Computed values

gaseous MoH2F4, name: tetrafluorodihydridomolybdenum | ωB97M-V//ωB97X-D3(BJ) | F 2p weight in the hole orbital created by vertical ionization: 36 % | Mo 4d weight in the hole orbital created by vertical ionization: 32 % | H 1s weight in the hole orbital created by vertical ionization: 28 % | root-mean-square radius of the orbital emptied on vertical ionisation: 1.6 angstrom
gaseous [InF3]2, name: indium trifluoride dimer | ωB97M-V//ωB97X-D3(BJ) | F 2p weight in the hole orbital created by vertical ionization: 97 % | root-mean-square radius of the orbital emptied on vertical ionisation: 2.8 angstrom